Computed values

amorphous In-Ga-Zn-O (In:Ga:Zn = 2:3:1), O atom (neighbours Ga at 1.88 Å (which has 4 O), Zn at 2.09 Å (4 O), In at 2.21 Å (5 O), Ga at 2.23 Å (5 O); 2.1 Å from the defect) at an O vacancy (charge +2; the missing O was bonded to 1 In and 2 Ga; nearest metals In at 2.0 Å, Ga at 2.3 Å, Ga at 2.5 Å, Ga at 3.5 Å and Ga at 3.7 Å), 1 eV smearing, energy calibration from the experimental ZnO peak position by r2SCAN with half a core hole (remark: not checked against measurements; a learned potential made the glass; includes a lasting rearrangement of the glass) -> peak cross-section of the O K-edge absorption (1st of 2 peaks) 1.81 Mb, peak cross-section of the O K-edge absorption (2nd of 2 peaks) 0.61 Mb
F-covered Rh(111) at a coverage of 8.0 F atoms/nm², starting from the clean surface, reaction 1/2 F2(g) → F(surface), in-plane supercell area: 0.75 nm2 by r2SCAN+rVV10 (remark: this method missed its lab check; r2SCAN+rVV10's magnetism here may be an artefact) -> mean reaction energy (from zero up to this coverage) -2.72 eV, mean reaction energy (from 5.4 per nm² up to this coverage) -2.54 eV
4H-SiC, pair made of a C interstitial and a Cl substitutional on C, at the h site of C, total magnetic moment 0 μ_B for q = +1 and 1 μ_B for q = 0, metastable configuration for q = +1 by HSE06 (remark: it has rearranged away from the named sites) -> transition level above valence band (+1/0) 2.34 eV, transition level below conduction band (+1/0) 0.80 eV
the reaction SiH4* → SiH3* + H* on Ni/Si-terminated NiSi(111) precovered with 1.9 (EtCp) per nm², 1.54 nm² cell by rev-vdW-DF2 (remark: not checked against measurements; an adsorbed state may be short-lived) -> reaction energy (each species adsorbed separately) -1.16 eV
W(110) with half a monolayer of O adsorbed at three-fold hollows in a (2×1) pattern, surface W atom (bonded to 2 O and 10 W, and to F of the adsorbate; 1.2 Å below the adsorbate-free surface's top heavy atom) beside reacted MoF6 (split into F5Mo (on O and W) and F (on W)), surface concentration Γ = 0.88 nm⁻² by r2SCAN+rVV10 (remark: other products may be lower) -> shortest bond length W-O 2.01 Å, longest bond length W-O 2.12 Å, shortest bond length W-W 2.69 Å, longest bond length W-W 3.29 Å, bond length W-F (to the adsorbate) 2.36 Å
In/Cu(100), single adatom at a close-packed step by transition-state theory on PBEsol with r2SCAN+rVV10's prefactor (remark: the same calculation in r2SCAN+rVV10 missed its lab check on barriers; the prefactor is assumed, and may be tenfold off) -> rate per path of descending the step by exchange (25 °C) 330 s⁻¹, rate per path of descending the step by exchange (100 °C) 31000 s⁻¹, rate per path of descending the step by exchange (250 °C) 5.4e+06 s⁻¹, rate per path of descending the step by exchange (400 °C) 9.4e+07 s⁻¹
gaseous Ga(SMe)3, name: tris(methanethiolato)gallium by binary-encounter-Bethe (BEB) theory on G0W0 levels//ωB97X-D3(BJ) (remark: not checked against measurements) -> electron-impact ionization rate coefficient (Maxwellian electrons, kT = 2 eV) 1e-15 m³/s, electron-impact ionization rate coefficient (Maxwellian electrons, kT = 3 eV) 7.2e-15 m³/s, electron-impact ionization rate coefficient (Maxwellian electrons, kT = 5 eV) 4.2e-14 m³/s, electron-impact ionization rate coefficient (Maxwellian electrons, kT = 10 eV) 1.9e-13 m³/s
In–O bond cleavage in InF2(H2O)-OIn(OH)2(H2O) (a cluster model of In2O3) by HF together with H3O⁺ in aqueous solution, with 3 extra waters treated explicitly, 1 mol L⁻¹ preassembled etchant, metal first coordinates the incoming group by LC-ωPBE-D3(BJ)/SMD//B3LYP-D4 (remark: this method missed its lab check; the change with temperature is unreliable; the metal has fewer neighbors than in many solids, so may react far more easily than its film; the metal may hold too few waters; ωB97M-V's barriers on metals are below measured ones; forms with a further bridge, which can be much lower, were left out) -> log10 of the Eyring rate per bond in s⁻¹ (80 °C, 1 mol/L of preassociated etchant) 5.1
amorphous ternary oxide containing indium and zinc in a mole ratio of 1 to 1, In atom (with a share of the trapped electrons; neighbours O at 2.16, 2.18, 2.23, 2.24 and 2.25 Å; nearest metal Zn at 2.92 Å; 1.94 Å from the defect) at an O vacancy with one H 3.4 Å away (charge -1; as H on metal; the missing O was bonded to 3 In and 1 Zn; the metals nearest to the vacant site are Zn at 1.6 Å, In at 1.9 Å, In at 1.9 Å, In at 2.8 Å and In at 3.4 Å) by r²SCAN (remark: not checked against measurements; a learned potential made the glass; it may ionize in a larger cell; metals trap two of the electrons, and in HSE06 such forms are almost never as stable as charge +1; without the cell's charged background, about 0.2 eV higher per unit of positive charge; with the core hole its sign may differ) -> initial-state In 1s binding-energy shift (relative to its element's mean in the defect-free film) 0.01 eV, initial-state In 1s binding-energy shift (relative to the same atom without the defect) 0.39 eV
H_O (one H on an O site) in amorphous Ga-Sn-Zn oxide with Ga:Sn:Zn = 1:2:4, no. of sampled sites that can trap electrons: 6, Fermi level position: CBM by DD-PBE0 (remark: a learned potential made the glass; not checked against measurements) -> share of sites whose stable charge is -1 67 %, share of sites whose stable charge is +1 33 %
amorphous Al2O3 with 7.2 F per nm², C atom (bonded to 3 H and N; one of 4 alike) of intact adsorbed SiMe2(NMe2)2, coverage 0.90 per nm² by HSE06 ΔSCF on r2SCAN+rVV10 geometries (remark: not checked against measurements; one small patch, and a learned potential made the glass; the surface is metastable, as it has a lower form) -> core-level C 1s binding-energy shift (relative to C bonded to 3 H and N in gaseous SiMe2(NMe2)2) 1.58 eV
α-cristobalite SiO2(101) with a single-silanol density of 4.9 nm⁻², band of the Si-O stretch of OH bonded to Si (mixed with the motion of the slab's own bonds; the lower in wavenumber of 2 such; one mode per cell) at the reacting site after the step O-SiMe3* + AlMe2(OiPr) → O-AlMe(OiPr)* + SiMe4 (earlier: SiMe3(NMe2) binds at O-H and loses NMe2 as HNMe2), slab model with a cell area of 1.6 nm² by PBEsol (remark: the product may have lower forms) -> mean length of the stretching bonds 1.637 Å
hafnium zirconium oxide HfZrO4 (space group Pc, No. 7), pair made of a vacant O site and a Ga substitutional on Hf, polar orthorhombic phase, Hf and Zr in alternate (001) planes, charge 0, spin 1/2, on the O site with 2 Hf and 1 Zr at a mean 2.11 Å, about C1 symmetry, nucleus: Ga with 5 O at 1.99 to 2.27 Å, part of the defect and with the most spin by HSE06 (remark: this charge is never the stable one) -> quadrupole coupling eQVzz/h of ⁶⁹Ga 13.8 MHz, field-gradient asymmetry η 0.75, net spin on the atom (in its Voronoi cell) 0.429 electrons, net s spin on the atom (in its PAW sphere) 0.168 electrons, net p spin on the atom (in its PAW sphere) 0.076 electrons, net d spin on the atom (in its PAW sphere) 0.008 electrons
rhombohedral LaAlO3 (space group R-3c, No. 167), Ca substitutional on La, total magnetic moment 2 μB for q = +1 and 1 μB for q = 0 by HSE06 -> mass-weighted displacement ΔQ between the charge states (+1/0) 2.36 amu^½ Å, largest displacement of an atom between the charge states (+1/0) 0.16 Å
amorphous SiOCN network in which 11% of the atoms are hydrogen (simulation cell Si40O40N18C10H14), reaction Si-O + CH3OH → Si-OCH3 + H-O of one molecule with one Si-O bond, single reaction site picked for a low TS: breaking bond 1.63 Å, first shell of attacked Si 4 O, first shell of leaving O 2 Si, angle at leaving atom 144° by r2SCAN+rVV10 (remark: this method missed its lab check on reaction energies; the glass is a bond-switching model) -> reaction energy (from the free gas and the empty glass, negative if favourable) -0.84 eV
α-quartz GeO2 (space group P3121, No. 152), vacant Ge site, spin magnetic moments of 0 and 1 μB in charge states 0 and -1, respectively, metastable in charge state 0 by HSE06 (remark: a lower electronic state was found; it has rearranged away from the named sites; one charge is never the lowest (negative U); one vibration describes it poorly; from an extrapolated curve; such values missed their lab check) -> Huang Rhys factor (charge -1, from the geometry of charge 0) 76